First-principles data

| crystal | space group | method | compression modulus [GPa] |
|---|---|---|---|
| Nb6IrPt | Pm-3 | PET-OMAD-S (machine-learned potential) | 202 |
| C2 Ge1 Sc6 Si1 | Fm-3m | DFT-PBEsol | 114 |
| Ba1 Li4 P2 | R-3m | DFT-PBEsol | 42 |
| HfPt3S6Se2 | P3m1 | MACE-MPA-0+D3(BJ) (machine-learned potential) | 46 |